Calculated properties

Q: What does HSE06 on r2SCAN geometries give for a Zn atom (bonded to 4 O; 3.34 Å from the defect) at an O vacancy holding one H (charge -1; as H on metal; the missing O was bonded to 1 In, 1 Ga and 1 Zn; nearest metals Zn at 1.8 Å, In at 2.4 Å, Ga at 2.8 Å, In at 2.9 Å and Zn at 3.0 Å) in low-density a-InGaZnO4 (ρ = 5.53 g/cm³) (remark: such values missed their lab check; a learned potential made the glass; metals trap two of the electrons, and in HSE06 such forms are almost never as stable as charge +1; includes a lasting rearrangement of the glass)?
A: The quadrupole coupling C_Q of ⁶⁷Zn is 27.9 MHz.